Calculated properties

## S2 Se2 Sn1 Zr1 [Pmn2_1], isolated sheet, 1 layer
r²SCAN+D3(BJ) results
calculated electronic band gap: 0.5 eV

## Al1 Ir1 Ta1 Tc1 (110) [F-43m], 13.1 Å film
PET-OMat-S (machine-learned potential) results
surface energy: 2.6 J/m2

## anti-ThCr2Si2-type La2BiO2, neutral Vac_Bi defect, 25-atom cell
HSE results
DOS within ~0.4 eV of EF: 0.188 states/eV per atom

## Al1 Fe1 Ge1 [I4mm], neutral Ge_Fe defect, 27-atom cell
r²SCAN results
DOS within ~0.4 eV of EF: 0.207 states/eV per atom
spin polarisation in the vicinity of the Fermi level: 46.70 %
cell spin magnetic moment: 10.49 Bohr magnetons
largest atomic spin magnetic moment: 1.579 Bohr magnetons

## TiS [P63/mmc]
r²SCAN results
calculated electronic band gap: 0.0 eV

## Ag2 Ca1 Ga1 [Pnma]
MACE-MPA-0 (machine-learned potential) results
softest optical mode frequency at q = 0 (negative if unstable): 21.94 cm-1

## K1 Na2 O3 P1 S1 [Cm], neutral Vac_P defect, 32-atom cell, from the pure elements
GGA-PBEsol results
remark: doubtful: two programs disagree under PBEsol
energy of formation: 6.2 eV

## N4 Nb1 Ti4 [I4/m]
HSE results
DOS within ~0.2 eV of EF: 0.333 states/eV per atom

## Pb1 Se1 Sn1 Te1 [P2/m]
SOGGA results
calculated electronic band gap: 0.0 eV

## Co6 Ni5 [C2/m]
r²SCAN results
remark: doubtful: it includes the strain energy of another functional's geometry
E_f: 0.0 eV/atom

## Cl2 Cs1 F1 Hg1 (010) [P2_1/m], 9.0 Å film
sX-LDA results
remark: doubtful: the cells may differ in a second way, such as a distortion that only some of them made, so their differences needn't come from the stated change
ionization energy: 7.2 eV

## Ir1 Y1 Zn4 [F-43m], neutral Y_Zn defect, 24-atom cell
HSE results
calculated maximum gap around the Fermi energy: 0.775 eV
calculated E_gap (HOMO-LUMO): 0.000 eV